1. anticotunnite lithia: GLLB-SC calculated direct band gap 9.580 eV